[r2SCAN shifted to the HSE06 gap] LaIn(PO₄)₂ in P3̄: index of refraction at 589 nm for light polarized perpendicular to the c-axis = 1.72, refractive index n in the crystallographic c direction at λ = 589 nm = 1.75
[r2SCAN shifted to the HSE06 gap] K2Be(C2O4)2 in Pnma: refractive index along the a axis at 589 nm = 1.60, real part of the refractive index for E ∥ b at 589 nm = 1.48, refractive index n in the crystallographic c direction at λ = 589 nm = 1.63
[r2SCAN+rVV10 shifted to the HSE06 gap] HgAs₂ in P3̄m1: index of refraction at 589 nm for light polarized perpendicular to the c-axis = 5.57, refractive index n in the crystallographic c direction at λ = 589 nm = 4.36
[r2SCAN shifted to the HSE06 gap] Ba₅Bi₅O₁₃ in C2: n (λ = 589 nm, E at 39° to c) = 2.38, real part of the refractive index for E ∥ b at 589 nm = 2.53, index of refraction at 28° to the a-axis for a wavelength of 589 nm = 2.65